Calculated properties

GW (G0W0@r²SCAN) run on cubic RuSe₂ finished: QP weight at the VBM = 0.73, Z factor at the conduction band edge = 0.79